Simulation summary

Compound & Symmetry & System & Method & Remark & Result \\
\hline
low quartz (silica) & - & defect pair of a B-on-Si substitution and a Mg-on-Si substitution, energetically preferred configuration in each charge state & DD-r2SCAN & not checked against measurements & algebraically smallest eigenvalue of Pij, the elastic dipole tensor, in the -1 charge state with EF at the valence-band edge (positive if the crystal expands) -5.3 eV; P2 (principal elastic dipole components ordered P1 ≤ P2 ≤ P3, positive = expansive), q = -1, EF = E_VBM 7.0 eV; largest elastic dipole eigenvalue at charge -1, Fermi energy at the valence-band maximum (positive if the lattice expands) 10.2 eV \\
non-crystalline Ga2O3 & - & Ga atom (with a share of the trapped electrons; neighbours O at 1.88, 1.88 and 1.97 Å; nearest metal Ga at 2.45 Å; 3.74 Å from the defect) at interstitial H (charge -1; as a hydroxyl; nearest metals Ga at 2.3 Å, Ga at 2.5 Å, Ga at 2.7 Å, Ga at 2.8 Å and Ga at 3.0 Å) & LAK on r2SCAN geometries & such values missed their lab check; a learned potential made the glass; metals trap two of the electrons; includes a lasting rearrangement of the glass & C_Q (e²qQ/h) of ⁷¹Ga 25.5 MHz; asymmetry parameter η of the electric field gradient tensor 0.56 \\
cubic Zn7MgSe8 & F-43m & Rh-on-Zn substitution, chemically ordered alloy, 4b site, 4 Se neighbors, mean bond length 2.47 Å & DD-RSH-CAM & - & maximum stable charge state, q_max 1 e; lowest thermodynamically stable charge state -1 e \\
gas-phase dissociation ScCl3(NMe3)⁺ (in loosely held pieces) → ScCl3 + NMe3⁺ & - & - & ωB97M-V//ωB97X-D3(BJ) & not checked against measurements & energy change on dissociation at 0 K 0.35 eV \\
amorphous InGaZnO4 with a low mass density of 5.24 g cm⁻³ & - & In atom (neighbours O at 2.06, 2.10, 2.15 and 2.16 Å; nearest metal Zn at 2.91 Å; 1.86 Å from the defect) at an O vacancy with one H 3.8 Å away (charge 0; as H on metal; the missing O was bonded to 1 In and 2 Zn; the metals nearest to the vacant site are Zn at 1.8 Å, In at 1.9 Å, Zn at 2.1 Å, Zn at 2.5 Å and Zn at 3.2 Å) & HSE06 on r2SCAN geometries & a learned potential made the glass; this form is never the stable one in HSE06 & l = 0 component of the spin population in the atom's PAW augmentation sphere 0.038 electrons; p contribution to the atom's net spin in its projector augmented-wave (PAW) sphere 0.037 electrons; l = 2 spin population in the atom's PAW augmentation sphere 0.022 electrons \\
normal Al-O bond close to the amorphous Al2O3/SnO(001) interface & - & 0.4 Å into the amorphous Al2O3 from interface 1, total charge 0, reaction: Al-O + H2 → Al-H + H-O & HISS & one path at one site in one model; an end point may not be fully relaxed; may include a change elsewhere in the stack; not checked against measurements & ΔEIS vs. neutral site + H2(g) 1.01 eV; ΔETS vs. neutral site + H2(g) 1.40 eV \\
amorphous In-Ga-O with In:Ga = 2:1 & - & Ga atom (neighbours O at 1.88, 1.91, 1.96 and 2.21 Å; H at 1.56 Å; nearest metal Ga at 2.79 Å; 1.56 Å from the defect) at interstitial H (charge -1; as H on metal; nearest metals Ga at 1.6 Å, In at 2.1 Å, Ga at 3.0 Å, Ga at 3.1 Å and Ga at 3.4 Å) & HSE06 on r2SCAN geometries & such values missed their lab check; a learned potential made the glass; usually not the lowest form at this charge & C_Q (e²qQ/h) of ⁷¹Ga 12.9 MHz; asymmetry parameter η of the electric field gradient tensor 0.69 \\
amorphous Ga-Zn-O with Ga:Zn = 2:1 & - & O atom (bonded to 2 Ga and 1 Zn; 2.89 Å from the defect) at an O vacancy holding one H (charge +1; as H on metal; the missing O was bonded to 3 Ga; nearest metals Ga at 1.8 Å, Ga at 1.9 Å, Ga at 2.9 Å, Ga at 3.5 Å and Zn at 3.5 Å) & r²SCAN & not checked against measurements; a learned potential made the glass; without the cell's charged background, about 0.2 eV higher per unit of positive charge; with the core hole its sign may differ & initial-state O 1s binding energy relative to the average for oxygen in the defect-free film -0.13 eV; O 1s binding energy shift without final-state effects, relative to the same atom in the absence of the defect 0.09 eV \\
Ni(CH2CHCH2)2* → Ni(CH2CHCH2)* + CH2CHCH2* on Si-terminated NiSi2(111) with 5.2 CH2CHCH2 nm⁻² preadsorbed & - & lateral cell area: 1.15 nm² & rev-vdW-DF2 & this method missed its lab check on clean surfaces' barriers; the layer has a lower arrangement that the search missed; the layer rearranges into a higher form than its reference, and a lower one may exist; the search may have missed a lower arrangement of the layer; any barrier to entering the layer is left out & TS energy vs. gas-phase reactant 0.19 eV \\
the gas-phase dissociation W(C2Me2)(CO)5⁺ → W(CO)5⁺ + MeC≡CMe & - & C2Me2: 2-butyne & ωB97M-V//ωB97X-D3(BJ) & not checked against measurements; far from the other functionals & energy change on dissociation at 0 K 2.41 eV \\
step in which adsorbed OC(O)CHC(O)O and adsorbed O react to give adsorbed OC(O)CC(O)O and adsorbed OH on Pt(111) & - & - & RPBE//rev-vdW-DF2 & not checked against measurements & energy change of the surface reaction, each species adsorbed on its own -0.14 eV \\
La_i in amorphous Ru46W28N26 & - & relaxed from the largest voids, site-averaged & r²SCAN & a learned potential made the glass & net Bader charge on La at the saddle point of the lowest-barrier jump 1.56 e; V_Bader(La) at the lowest-barrier saddle point 18.6 Å³; on-site magnetic moment of lanthanum at the saddle point of the lowest-activation-energy hop 0 μB; minimum La–neighbour separation at the saddle point of the most facile hop 2.42 Å \\
La,Cl-codoped polar orthorhombic ZrO2 (Pca2₁) with La on 3.12% of cation sites and Cl on 1.56% of anion sites & - & σ = 0, one Zr31LaO63Cl SQS supercell, coherent polarization reversal with polar/spacer layer exchange & r2SCAN+rVV10 & - & mean displacement of the anion sublattice relative to the cation sublattice 0.542 Å; effective anion charge averaged over the switching path -1.93 e \\
amorphous In-Zn oxide (In:Zn = 2:1) & - & In atom (bonded to 5 O; to 4 O without the defect; 2.59 Å from the defect) at an O vacancy holding two H (charge +2; as one H on metal and a hydroxyl; the missing O was bonded to 2 In and 2 Zn; nearest metals Zn at 2.2 Å, In at 2.2 Å, Zn at 2.3 Å, In at 2.6 Å and In at 2.9 Å) & r²SCAN & such values missed their lab check, which had only other elements; a learned potential made the glass; includes a lasting rearrangement of the glass & ¹¹⁵In quadrupolar coupling constant C_Q -282 MHz; asymmetry parameter η of the electric field gradient tensor 0.40 \\
decomposition AlH2(CH3)* → AlH2* + CH3* on θ-CuAl2(101) with Al/Cu termination & - & - & optB88-vdW//rev-vdW-DF2 & the same calculation in rev-vdW-DF2 missed its lab check & activation energy from the adsorbed reactant 0.57 eV; TS energy vs. gas-phase reactant -1.02 eV \\
substitutional Mo on the Al site near the interface of amorphous Al2O3 on monolayer MoS2 & - & 2.3 Å into the amorphous Al2O3 from interface 1, at a site bonded to 4 O, Fermi level at the VBM of monolayer MoS2, against bcc Mo and fcc Al & r2SCAN+rVV10 & one site in one model; includes a wider rearrangement of the stack; not converged with the cell's size; a broken-symmetry spin state; its depth differs with its charge; not checked against measurements & formation energy, charge state -1 8.17 eV \\